Computed values

Within MACE-MPA-0 (machine-learned potential), Ge4 Hf3 in Cmcm is found to have a lowest Γ-point phonon frequency excluding acoustic modes (imaginary reported as negative) of 38.01 1/cm.
Within LDA, Cr6 N1 in P$\bar{3}$1m is found to have a DOS within ~0.2 eV of E$_{F}$ of 1.116 states/eV per atom.
Ag1 Mn2 Sn1 Te4 in I$\bar{4}$2m (constrained to the Mn$_{2}$AgSnSe$_{4}$ lattice) was studied in v2-sregTM, where its DOS within ~0.2 eV of E$_{F}$ equals 0.401 states/eV per atom and its largest single-site spin moment (m$_{max}$) equals 3.715 Bohr magnetons.
Within PBEsol, Mo4 Ti1 in I4/m is found to have a cell volume per atom of 15.3 Å^3/atom.
Experiment gives unstrained Au1 In2 (Fm-3m) a band gap of 0 eV (a metal, no gap). Au1 In2 in Fm$\bar{3}$m (+3.6% [001]/[110] shear strain) was studied in HSE06, where its calculated band gap E$_{g}$ equals 0.00 eV.
LaRu2Si in Cmcm was studied in PBEsol, where its unit-cell edge length a equals 4.296 Å, its length of lattice vector b equals 16.25 Å, its c-axis length equals 4.258 Å, its calculated density equals 8.248 g/cm^3 and its mean NN distance equals 2.550 Å.
Within AM05, H1 Nb1 S1 Se1 in R3m (uniaxial ε_[11$\bar{2}$0] = -4.5%, ε$_{⊥}$ = 0) is found to have a hole effective mass m$_{h}$* harmonically averaged over directions of 0.770 mₑ.
Within r2SCAN, Nb2VW in P4/mmm is found to have a bulk modulus of 206 GPa.
Co1 Ge1 Sr2 in R3m (uniaxial ε_[0001] = +2%, ε$_{⊥}$ = 0) was studied in PBEsol (remark: doubtful), where its ⟨v$_{F}$⟩ equals 2.617 10⁵ m/s.
Al1 Ga4 N1 P4 in R3m was studied in r2SCAN, where its calculated density equals 4.043 g/cm^3, its mean NN distance equals 2.229 Å, its unit-cell edge length a equals 3.715 Å, its c-axis length equals 45.75 Å and its average distance from the P site to its 4 nearest neighbors equals 2.319 Å.
Within PBEsol, LiZrCoPb in F-43m is found to have a cell volume per atom of 15.7 Å^3/atom.
γ-molybdenum monocarbide ((0001)-plane biaxial strain: +0.75%) was studied in PET-OMAD-S (machine-learned potential), where its cell volume per atom equals 10.3 Å^3/atom.